DFT results

According to r2SCAN shifted to the HSE06 gap, SrPdWO6 [P312] has a direct-transition absorption onset at α = 1 × 10⁴ cm⁻¹ of 3.32 eV, a computed optical absorption onset relative to E_g of 0.14 eV, a direct-transition absorption onset at α = 10 × 10⁴ cm⁻¹ of 3.54 eV, a linear absorption coefficient (direct transitions, 589 nm) of 0.00 per μm and a limiting efficiency of a 0.5-micrometre-thick solar cell based on the direct absorption spectrum of 2.1 %.